The band of the Si-O stretch of OH bonded to Si (mixed with the motion of the slab's own bonds; one mode per cell) at the reacting site after the step O-H* + Hf(OMe)4 → O-Hf(OMe)3* + MeOH on (101)-oriented alpha-cristobalite SiO2 with 4.9 Q3 Si-OH surface sites per nm² (1.6 nm² supercell) was studied in PBEsol (remark: not checked against measurements; the product may have lower forms; rough, from few k-points), where its infrared intensity (per cell, summed over both in-plane directions) equals 130 km/mol.
The band of the rock of CH3 bonded to Si (mixed with the antisymmetric Si-C stretch of CH3 bonded to Si; the 2nd highest in wavenumber of 3 such; 2 modes per cell) at the reacting site after the step Si-H* + SiMe3(NMe2) → Si-SiMe3* + HNMe2 on Si(111) with a full monolayer of H in on-top sites (1.2 nm² supercell) was studied in rev-vdW-DF2 (remark: not checked against measurements; the product may have lower forms), where its infrared intensity (per cell, field normal to the surface) equals 0.0 km/mol.